Calculated properties

Crystal & Space group & Functional & Result \\
\hline
F5 In1 Pd1 & C2/c, monoclinic & r2SCAN & maximum local magnetic moment 1.38 Bohr magnetons; magnetization 0.00 T; min(E_non-FM) − EFM -41 meV per magnetic atom \\
Mg19P2N10Te & P63/mmc & r2SCAN & rigidity modulus 56 GPa; elastic modulus (E) 140 GPa \\